Within SevenNet-0 (machine-learned potential), ZrTa2NiSi4 (space group Pm) is found to have a modulus of rigidity (Hill average) of 46.19 GPa, a VRH Young's modulus of 125.3 GPa, a frequency of the highest optical mode at Γ in the computed cell of 427.0 1/cm, a Hill-averaged Poisson ratio of 0.356, a longitudinal sound speed in the polycrystalline material of 5.027 km/s and a v_t (polycrystal) of 2.374 km/s. Within EAM (force field), TaCoMo (space group P-4m2) (2 + 2 superlattice) is found to have a modulus of rigidity (Hill average) of 55.08 GPa, a VRH Young's modulus of 150.4 GPa, a Hill-averaged Poisson ratio of 0.365, a longitudinal sound speed in the polycrystalline material of 4.639 km/s, a v_t (polycrystal) of 2.139 km/s and a Debye characteristic temperature from elastic data of 288.1 K. orthorhombic Ba2AgAuIn (space group Pmmm) (superlattice, 1/1 stacking) was studied in PET-MAD-S 1.6 (machine-learned potential), where its modulus of rigidity (Hill average) equals 14.30 GPa, its VRH Young's modulus equals 37.70 GPa, its Hill-averaged Poisson ratio equals 0.318, its longitudinal sound speed in the polycrystalline material equals 2.697 km/s, its v_t (polycrystal) equals 1.394 km/s and its Debye characteristic temperature from elastic data equals 147.4 K. hexagonal Ba2CuAgSb2 (space group P-6m2) (superlattice, 1/1 stacking) was studied in PET-OMat-S (machine-learned potential), where its modulus of rigidity (Hill average) equals 25.44 GPa, its VRH Young's modulus equals 63.31 GPa, its frequency of the highest optical mode at Γ in the computed cell equals 156.0 1/cm, its Hill-averaged Poisson ratio equals 0.244, its longitudinal sound speed in the polycrystalline material equals 3.501 km/s and its v_t (polycrystal) equals 2.037 km/s. Within MACE-MPA-0 (machine-learned potential), tetragonal FeCo2Ni2 (space group P4/m) (superlattice, 1/1 stacking) is found to have a modulus of rigidity (Hill average) of 93.27 GPa, a VRH Young's modulus of 241.4 GPa, a Hill-averaged Poisson ratio of 0.294, a longitudinal sound speed in the polycrystalline material of 6.073 km/s, a v_t (polycrystal) of 3.281 km/s and a Debye characteristic temperature from elastic data of 487.9 K. Within MACE-MPA-0 (machine-learned potential), trigonal LaYAu2O4 (space group P-3m1) (superlattice, 1/1 stacking) is found to have a modulus of rigidity (Hill average) of 27.78 GPa, a VRH Young's modulus of 76.56 GPa, a frequency of the highest optical mode at Γ in the computed cell of 651.7 1/cm, a Hill-averaged Poisson ratio of 0.378, a longitudinal sound speed in the polycrystalline material of 4.267 km/s and a v_t (polycrystal) of 1.890 km/s. orthorhombic Ni2Pd3Au (space group Cmmm) was studied in PET-OMat-S (machine-learned potential), where its modulus of rigidity (Hill average) equals 49.84 GPa, its VRH Young's modulus equals 135.9 GPa, its frequency of the highest optical mode at Γ in the computed cell equals 209.4 1/cm, its Hill-averaged Poisson ratio equals 0.364, its longitudinal sound speed in the polycrystalline material equals 4.368 km/s and its v_t (polycrystal) equals 2.022 km/s. Within GGA-PBEsol, CuAu-ordered CuInS2 is found to have a modulus of rigidity (Hill average) of 26.50 GPa, a VRH Young's modulus of 71.29 GPa, a c11 of 124.4 GPa, a c12 of 41.57 GPa, a c13 of 65.08 GPa and a c33 of 97.31 GPa. Rh2SnSiS2 (space group P-1) (4 + 4 superlattice) was studied in MACE-MPA-0 (machine-learned potential), where its modulus of rigidity (Hill average) equals 50.09 GPa, its VRH Young's modulus equals 131.7 GPa, its Hill-averaged Poisson ratio equals 0.315, its longitudinal sound speed in the polycrystalline material equals 5.317 km/s, its v_t (polycrystal) equals 2.765 km/s and its Debye characteristic temperature from elastic data equals 354.1 K. Ba2CrWNi2As4 (space group C222) (1 + 1 superlattice) was studied in SevenNet-0 (machine-learned potential), where its modulus of rigidity (Hill average) equals 18.99 GPa, its VRH Young's modulus equals 51.54 GPa, its Hill-averaged Poisson ratio equals 0.357, its longitudinal sound speed in the polycrystalline material equals 3.448 km/s, its v_t (polycrystal) equals 1.625 km/s and its Debye characteristic temperature from elastic data equals 196.1 K. orthorhombic TiNiPt2Ga2 (space group Amm2) was studied in PET-OMat-S (machine-learned potential), where its modulus of rigidity (Hill average) equals 43.71 GPa, its VRH Young's modulus equals 120.3 GPa, its frequency of the highest optical mode at Γ in the computed cell equals 243.4 1/cm, its Hill-averaged Poisson ratio equals 0.376, its longitudinal sound speed in the polycrystalline material equals 4.264 km/s and its v_t (polycrystal) equals 1.904 km/s. Within PET-OMAD-S (machine-learned potential), orthorhombic Pb2CdS3 (space group Immm) is found to have a modulus of rigidity (Hill average) of 21.96 GPa, a VRH Young's modulus of 58.33 GPa, a Hill-averaged Poisson ratio of 0.328, a longitudinal sound speed in the polycrystalline material of 3.430 km/s, a v_t (polycrystal) of 1.736 km/s and a Debye characteristic temperature from elastic data of 201.8 K. Within PET-MAD-S 1.6 (machine-learned potential), monoclinic CuInSeS (space group Pm) (superlattice, 2/2 stacking) is found to have a modulus of rigidity (Hill average) of 22.91 GPa, a VRH Young's modulus of 61.39 GPa, a Hill-averaged Poisson ratio of 0.340, a longitudinal sound speed in the polycrystalline material of 4.234 km/s, a v_t (polycrystal) of 2.085 km/s and a Debye characteristic temperature from elastic data of 245.8 K. cubic LiTaFeSn (space group F-43m) was studied in MACE-MPA-0 (machine-learned potential), where its modulus of rigidity (Hill average) equals 90.79 GPa, its VRH Young's modulus equals 234.4 GPa, its c11 equals 305.6 GPa, its c12 equals 127.3 GPa, its c44 equals 91.90 GPa and its frequency of the highest optical mode at Γ in the computed cell equals 451.1 1/cm. orthorhombic Y4GePTe2 (space group Cmmm) was studied in PET-MAD-S 1.6 (machine-learned potential), where its modulus of rigidity (Hill average) equals 40.10 GPa, its VRH Young's modulus equals 99.94 GPa, its frequency of the highest optical mode at Γ in the computed cell equals 214.1 1/cm, its Hill-averaged Poisson ratio equals 0.246, its longitudinal sound speed in the polycrystalline material equals 4.638 km/s and its v_t (polycrystal) equals 2.691 km/s. Within PET-OMat-S (machine-learned potential), tetragonal TaMnO2F4 (space group P4/mmm) (superlattice, 1/1 stacking) is found to have a modulus of rigidity (Hill average) of 55.61 GPa, a VRH Young's modulus of 143.7 GPa, a c11 of 264.1 GPa, a c12 of 26.82 GPa, a c13 of 19.85 GPa and a c33 of 391.3 GPa. Within PET-OMat-S (machine-learned potential), Al2S2Te (space group I41md) is found to have a modulus of rigidity (Hill average) of 17.16 GPa, a VRH Young's modulus of 41.76 GPa, a c11 of 54.39 GPa, a c12 of 6.96 GPa, a c13 of 13.30 GPa and a c33 of 45.49 GPa. Within PET-MAD-S 1.6 (machine-learned potential), orthorhombic AgGa3AsPSe2 (space group Pmm2) (superlattice, 1/1 stacking) is found to have a modulus of rigidity (Hill average) of 27.33 GPa, a VRH Young's modulus of 71.32 GPa, a frequency of the highest optical mode at Γ in the computed cell of 354.8 1/cm, a Hill-averaged Poisson ratio of 0.305, a longitudinal sound speed in the polycrystalline material of 4.324 km/s and a v_t (polycrystal) of 2.292 km/s. trigonal Ag4Au2InSn (space group P3m1) (superlattice, 1/1 stacking) was studied in PET-OMAD-S (machine-learned potential), where its modulus of rigidity (Hill average) equals 15.07 GPa, its VRH Young's modulus equals 42.99 GPa, its c11 equals 113.5 GPa, its c12 equals 84.45 GPa, its c13 equals 84.76 GPa and its c33 equals 144.6 GPa. hexagonal Hf6GeBi2 (space group P-6) was studied in PET-MAD-S 1.6 (machine-learned potential), where its modulus of rigidity (Hill average) equals 42.37 GPa, its VRH Young's modulus equals 112.5 GPa, its c11 equals 152.2 GPa, its c12 equals 91.32 GPa, its c13 equals 86.37 GPa and its c33 equals 148.6 GPa. Within PET-OMat-S (machine-learned potential), tetragonal GeS2 (space group I-42d) is found to have a modulus of rigidity (Hill average) of 15.10 GPa, a VRH Young's modulus of 36.56 GPa, a c11 of 41.46 GPa, a c12 of 2.46 GPa, a c13 of 17.28 GPa and a c33 of 33.80 GPa. Measurements on GeS2 (amorphous) find a shear modulus of 8.9 GPa and a Young's modulus of 20 GPa. cubic Cu3FeS4 (space group P-43m) was studied in SevenNet-l3i5 (machine-learned potential), where its modulus of rigidity (Hill average) equals 11.38 GPa, its VRH Young's modulus equals 30.69 GPa, its c11 equals 52.08 GPa, its c12 equals 24.39 GPa, its c44 equals 9.98 GPa and its frequency of the highest optical mode at Γ in the computed cell equals 391.3 1/cm. ZnCdC2N4 (space group P-3m1) (3 + 3 superlattice) was studied in rVV10, where its modulus of rigidity (Hill average) equals 22.37 GPa, its VRH Young's modulus equals 62.44 GPa, its Hill-averaged Poisson ratio equals 0.396, its longitudinal sound speed in the polycrystalline material equals 5.454 km/s, its v_t (polycrystal) equals 2.268 km/s and its Debye characteristic temperature from elastic data equals 330.9 K. Within PET-OMat-S (machine-learned potential), LaYRh2In4 (space group C2/m) (2 + 2 superlattice) is found to have a modulus of rigidity (Hill average) of 27.12 GPa, a VRH Young's modulus of 73.20 GPa, a Hill-averaged Poisson ratio of 0.349, a longitudinal sound speed in the polycrystalline material of 3.804 km/s, a v_t (polycrystal) of 1.830 km/s and a Debye characteristic temperature from elastic data of 215.7 K. Within SevenNet-0 (machine-learned potential), tetragonal SrNiRuSi2 (space group I-4m2) is found to have a modulus of rigidity (Hill average) of 36.14 GPa, a VRH Young's modulus of 94.70 GPa, a c11 of 161.4 GPa, a c12 of 64.84 GPa, a c13 of 59.98 GPa and a c33 of 90.36 GPa. Within PET-OMat-S (machine-learned potential), tetragonal LaVN2 (space group P4/mmm) is found to have a modulus of rigidity (Hill average) of 107.6 GPa, a VRH Young's modulus of 267.3 GPa, a c11 of 398.3 GPa, a c12 of 138.2 GPa, a c13 of 90.66 GPa and a c33 of 212.4 GPa. Within SevenNet-0 (machine-learned potential), tetragonal Co2PtAl3 (space group P4/mmm) (remark: doubtful: it relaxed to a cell whose proportions differ from the given one's by over 8%) is found to have a modulus of rigidity (Hill average) of 39.91 GPa, a VRH Young's modulus of 111.5 GPa, a c11 of 206.6 GPa, a c12 of 164.9 GPa, a c13 of 164.2 GPa and a c33 of 214.8 GPa. cubic NbIrSi (space group F-43m) was studied in GGA-PBEsol, where its modulus of rigidity (Hill average) equals 88.29 GPa, its VRH Young's modulus equals 233.7 GPa, its c11 equals 309.5 GPa, its c12 equals 176.2 GPa, its c44 equals 106.6 GPa and its frequency of the highest optical mode at Γ in the computed cell equals 288.0 1/cm. tetragonal Zr4CoRh (space group P4/nmm) (superlattice, 2/2 stacking) was studied in MACE-MPA-0 (machine-learned potential), where its modulus of rigidity (Hill average) equals 44.14 GPa, its VRH Young's modulus equals 120.0 GPa, its Hill-averaged Poisson ratio equals 0.360, its longitudinal sound speed in the polycrystalline material equals 5.131 km/s, its v_t (polycrystal) equals 2.402 km/s and its Debye characteristic temperature from elastic data equals 301.4 K. Within MACE-MPA-0+D3(BJ) (machine-learned potential), triclinic Th2SnPbS6 (space group P-1) (superlattice, 2/2 stacking) is found to have a modulus of rigidity (Hill average) of 28.97 GPa, a VRH Young's modulus of 75.01 GPa, a Hill-averaged Poisson ratio of 0.295, a longitudinal sound speed in the polycrystalline material of 3.857 km/s, a v_t (polycrystal) of 2.081 km/s and a Debye characteristic temperature from elastic data of 238.5 K. galena (PbS) was studied in LDA, where its modulus of rigidity (Hill average) equals 34.87 GPa, its VRH Young's modulus equals 88.75 GPa, its c11 equals 163.2 GPa, its c12 equals 15.95 GPa, its c44 equals 20.04 GPa and its Hill-averaged Poisson ratio equals 0.273. Experiment gives it a shear modulus of 31.9 GPa (galena, 298 K, isotropic average), a Young's modulus of 70.2 GPa (300 K, ultrasonic pulse-echo), a C11 of 127 GPa (galena, single crystal, 298 K), a C12 of 29.8 GPa (cubic), a C44 of 24.8 GPa (cubic) and a Poisson's ratio of 0.28 (rock salt, ultrasonic sound velocity). Within SevenNet-l3i5 (machine-learned potential), monoclinic La2SeSF2 (space group P21/m) (superlattice, 2/2 stacking) is found to have a modulus of rigidity (Hill average) of 34.99 GPa, a VRH Young's modulus of 92.97 GPa, a Hill-averaged Poisson ratio of 0.328, a longitudinal sound speed in the polycrystalline material of 4.820 km/s, a v_t (polycrystal) of 2.436 km/s and a Debye characteristic temperature from elastic data of 299.4 K.